Calculated properties

Crystal & System & Functional & Remark & Lower limit of log_10[R_uptake(Pt(111))/R_uptake(SiO2)] at 150 °C & Lower limit of log_10[R_uptake(Pt(111))/R_uptake(SiO2)] at 250 °C & Lower limit of log_10[R_uptake(Pt(111))/R_uptake(SiO2)] at 350 °C & Upper end of the range of log10(rate on Pt(111) / rate on SiO2) for uptake at 150 °C & Upper end of the range of log10(rate on Pt(111) / rate on SiO2) for uptake at 250 °C & Upper end of the range of log10(rate on Pt(111) / rate on SiO2) for uptake at 350 °C \\
\hline
clean Pt(111) compared with amorphous SiO2 with an OH density of 4.1 nm⁻² & initial uptake of Mo(C6H6)2 with no inhibitor, precursor pressure at the surface 10 Pa & transition-state theory on r2SCAN+rVV10 (no better than guessing on published processes) & this method missed its lab check on sticking probabilities; first steps on ideal surfaces, not a film's selectivity; one patch of a glass that a learned potential made; the limits are for a further step that takes 1 s or no time; the slab has a lower form; this approach missed its lab check on selectivity; uptake on Pt(111) may be too high; uptake on SiO2 may be too low & 4.4 & 4.4 & 4.4 & 7.3 & 9.4 & 10.7 \\